Compound; Symmetry; System; Functional; Remark; Result
amorphous SiO₂ surface bearing 4.1 OH groups per nm²; -; "reaction [C4H12NSi]* + Ru(chd)(CO)3 → [C4H12NSi]Ru(chd)(CO)2* + CO (Ru(chd)(CO)3 = tricarbonyl(1,3-cyclohexadiene)ruthenium) at a full inhibitor layer of bis(dimethylamino)dimethylsilane (bound by SiMe2(NMe2)2 + H* → SiC4H12N* + C2H7N; 2.1 per nm²), 1.45 nm² periodic slab, gas held at 10 Pa"; transition-state theory on optB88-vdW//r2SCAN+rVV10; "not checked against measurements; an unconfirmed saddle; one patch of a glass that a learned potential made; the slab has a lower form; with estimated vibrations"; "Arrhenius activation energy of the reaction from the adsorbed state (250 °C) 1.99 eV; log10 of the rate constant of the reaction from the adsorbed state in s⁻¹ (250 °C) -5.2; log10 of the reverse rate constant in s⁻¹ (250 °C) 8.3; log10 of the reaction probability per collision (250 °C) -14.8"
W(NtBu)2(NMe2)2 adsorbed on amorphous InGaZnO4 with 6.9 OH per nm²; -; molecular adsorbate, areal density 0.43 nm⁻²; ωB97M-V//r2SCAN+rVV10; "not checked against measurements; partly dissociated, with a bond stretched by over 18%; one small patch, and a learned potential made the glass; the surface is metastable, as it has a lower form; a bond of the surface opens"; adsorption energy (negative if bound) -2.24 eV
rutile germanium dioxide; P4₂/mnm; Mgᵢ, chemical potentials referenced to the elemental phases; rev-vdW-DF2 with HSE06 band edges; "a lower state may be missing; not checked against measurements"; "formation energy with Fermi level in mid gap -1.44 eV; most stable charge with Fermi level in mid gap 2 e"
thermal atomic layer deposition of Mo on Mo(110) using Mo(C₆H₆)(CO)₃, O₂ and NH₃, pulsed in that order; -; doses: 10 Pa for 2 s then 100 Pa for 10 s then 100 Pa for 10 s, with 5 s purges; a mean-field microkinetic model on RPBE//rev-vdW-DF2 (worse than guessing on published processes); "this model missed its lab check; the model has no sink for the precursor's carbon, so any that stays limits growth; saturation is unsure, as dense layers rebuild the surface; unlimited, CVD-like growth from an endless supply of gas, with solid Mo2C favoured; the precursor alone deposits more if its residues can form a compound"; "net Mo growth per cycle (300 °C) 630 atoms/nm²; net Mo growth per cycle (400 °C) 120 atoms/nm²"
slab of Pca2_1 ZrO₂(111) in contact on both sides with the (111) surface of short-circuited molybdenum electrodes; -; 6-cation-layer film, bcc-Mo strained to the film lattice, abrupt monodomain model, polarization referenced to the cubic fluorite phase; HSE06 band edges on the r2SCAN+rVV10 line-up; "this method missed its lab check; the electrode is strained by up to 6.8%"; "electron barrier (interface that the polarization points away from) 1.16 eV; electron barrier (interface that the polarization points toward) 1.52 eV; hole barrier (interface that the polarization points away from) 4.38 eV; hole barrier (interface that the polarization points toward) 4.03 eV"
Si(100)-(2×1), with one H on each dimer atom; -; "C atom (in C3H6O2; bonded to 2 H and 2 C) of reacted EtCOOH (inserted into a surface Si-Si bond), coverage 0.85 per nm²"; PBEsol ΔSCF on r2SCAN+rVV10 geometries; "not checked against measurements; other products may be lower"; core-level C 1s binding-energy shift (relative to C bonded to 2 H and 2 C in gaseous EtCOOH) -1.72 eV
bismuth-doped TiO₂ anatase (2 Bi in place of titanium and 1 vacant oxygen site in 12 formula units); -; lowest-energy configuration found, relaxed to zero stress, space group P1, parent anatase axes with a ≤ b, single domain at 0 K and constant strain; DFT (PBEsol); "the same calculation in r2SCAN+rVV10 missed its lab check; the anatase cell is partly reconstructed"; "permittivity between fields of ±1 MV/cm (along b) 29.7; polarization induced by 1 MV/cm (along b, in the stiffer sense) 2.52 μC/cm²; energy density stored at 1 MV/cm (along b, in the stiffer sense) 1.25 J/cm³; polarization induced by 1 MV/cm (along b, in the softer sense) 2.57 μC/cm²; energy density stored at 1 MV/cm (along b, in the softer sense) 1.29 J/cm³"
Si dangling bond (two O neighbors and one Si neighbor) near the interface between SiO₂ and Si₀.₇₅Ge₀.₂₅(110) pseudomorphically strained to Si; -; 1.4 Å into the amorphous SiO2 from interface 1, total charge 0, reaction: Si• + H2O → Si-OH + H; r2SCAN+rVV10; "one path at one site in one model; the released atom ends up bonded, not free; an end point may not be fully relaxed; not checked against measurements"; energy of the final state relative to the neutral dangling bond alone and H2O in the gas -1.15 eV